Computed values

Calculations on LaTcAsO in P4/nmm, tetragonal with DFT (r2SCAN) yield a crystal density of 7.36 g cm⁻³, a formation energy with respect to competing phases of -52 meV atom⁻¹, a cohesive energy of 5.95 eV atom⁻¹ and a density of states at the Fermi energy of 0.29 per eV per atom. With r2SCAN+rVV10, we obtain for PdReCl6 in P-1, triclinic a crystal density of 4.68 g cm⁻³ and a cohesive energy of 3.32 eV atom⁻¹. With r2SCAN+rVV10, we obtain for Th2GeTe2 in R-3m, rhombohedral a crystal density of 7.59 g cm⁻³ and a cohesive energy of 5.49 eV atom⁻¹. With r2SCAN+U, we obtain for BaNiF4 in Cmc2_1, orthorhombic a crystal density of 5.16 g cm⁻³ and a formation energy with respect to competing phases of 2 meV atom⁻¹. Calculations on VOBr2 in Imm2, orthorhombic with r2SCAN+D4 yield a crystal density of 4.37 g cm⁻³. With DFT (PBE), we obtain for Y4Mn3I in I4/mmm a crystal density of 5.63 g cm⁻³, a cohesive energy of 3.56 eV atom⁻¹ and a density of states at the Fermi energy of 1.22 per eV per atom. With DFT (r2SCAN), we obtain for EuHgPb in P6_3mc, hexagonal a crystal density of 10.62 g cm⁻³, a formation energy with respect to competing phases of -22 meV atom⁻¹, a cohesive energy of 2.40 eV atom⁻¹ and a density of states at the Fermi energy of 0.16 per eV per atom. With DFT (r2SCAN), we obtain for Ce2FeGa6 in Fm-3m, cubic a crystal density of 7.22 g cm⁻³, a formation energy with respect to competing phases of 18 meV atom⁻¹, a cohesive energy of 3.83 eV atom⁻¹ and a density of states at the Fermi energy of 0.50 per eV per atom. Calculations on NiMnVO5 in C2/c, monoclinic with PBE+U yield a crystal density of 4.09 g cm⁻³. Calculations on BiMnO3 in Cc, monoclinic with r2SCAN+U+rVV10 yield a crystal density of 8.47 g cm⁻³ and a density of states at the Fermi energy of 0.082 per eV per atom. Measurements on BiMnO3 (perovskite) find a density of 8.43 g/cm³ (from unit-cell volume). With r2SCAN+rVV10, we obtain for InSnGeTe in R-3m, rhombohedral a crystal density of 5.61 g cm⁻³, a formation energy with respect to competing phases of 13 meV atom⁻¹ and a cohesive energy of 3.38 eV atom⁻¹. With DFT (r2SCAN), we obtain for cristobalite-type BPO4 a crystal density of 2.79 g cm⁻³ and a cohesive energy of 5.97 eV atom⁻¹. Experiment gives BPO4 (I-4) a density of 2.804 g/cm³ (tetragonal, X-ray density, grown by chemical transport). With DFT (r2SCAN), we obtain for NiFeO(AsO4) in Imma, orthorhombic a crystal density of 4.75 g cm⁻³, a formation energy with respect to competing phases of 51 meV atom⁻¹ and a cohesive energy of 4.68 eV atom⁻¹. Calculations on MnTiBr5 in P2/c, monoclinic with r2SCAN+U+rVV10 yield a crystal density of 4.26 g cm⁻³ and a formation energy with respect to competing phases of 7 meV atom⁻¹. Calculations on BeNiF5 in P1 with r2SCAN+U yield a crystal density of 3.51 g cm⁻³ and a formation energy with respect to competing phases of 30 meV atom⁻¹. With DFT (r2SCAN), we obtain for BiUSe in P4/nmm, tetragonal a crystal density of 10.32 g cm⁻³, a formation energy with respect to competing phases of -34 meV atom⁻¹, a cohesive energy of 4.50 eV atom⁻¹ and a density of states at the Fermi energy of 0.40 per eV per atom. Calculations on Cs15Fe2O3 in P321, trigonal with DFT (r2SCAN) yield a crystal density of 1.88 g cm⁻³, a formation energy with respect to competing phases of 48 meV atom⁻¹, a cohesive energy of 1.91 eV atom⁻¹ and a density of states at the Fermi energy of 0.72 per eV per atom. With r2SCAN+U, we obtain for ZnVBrCl3 in Pmc2_1, orthorhombic a crystal density of 3.35 g cm⁻³. Calculations on PbGa2O4 in Ama2, orthorhombic with r2SCAN+rVV10 yield a crystal density of 6.61 g cm⁻³, a formation energy with respect to competing phases of 28 meV atom⁻¹ and a cohesive energy of 4.81 eV atom⁻¹. With DFT (r2SCAN), we obtain for LaPdSb in P6_3/mmc, hexagonal a crystal density of 7.95 g cm⁻³, a formation energy with respect to competing phases of -103 meV atom⁻¹, a cohesive energy of 4.79 eV atom⁻¹ and a density of states at the Fermi energy of 0.18 per eV per atom. Calculations on Ba2AuO2Cl in R-3m, rhombohedral with r2SCAN+rVV10 yield a crystal density of 5.85 g cm⁻³, a formation energy with respect to competing phases of 6 meV atom⁻¹ and a cohesive energy of 4.86 eV atom⁻¹. With DFT (PBE), we obtain for K6Te5 in R3m a crystal density of 2.94 g cm⁻³, a formation energy with respect to competing phases of 36 meV atom⁻¹ and a cohesive energy of 2.44 eV atom⁻¹. With r2SCAN+rVV10, we obtain for NaOH in Pnma a crystal density of 2.33 g cm⁻³ and a cohesive energy of 3.55 eV atom⁻¹. When NaOH (Cmcm) is measured, the density is 2.03 g/cm³ and the cohesive energy is 999.75 kJ/mol (enthalpy of atomisation at 298 K). With r2SCAN+D4, we obtain for LiH2PO4·H2O in C2, monoclinic a crystal density of 1.85 g cm⁻³ and a formation energy with respect to competing phases of 45 meV atom⁻¹.